{"formula": "hafnium metal", "sg": "P6_3/mmc, #194", "case": "vacancy-mediated migration of lanthanum, on Hf's site, paired with a vacancy of Hf", "xc": "r²SCAN", "magnetic moment of La at the transition state [Bohr magnetons]": 0.01, "defect relaxation volume in the saddle-point configuration [Å³]": 0.6, "minimum La-Hf distance at the transition state [Å]": 3.11}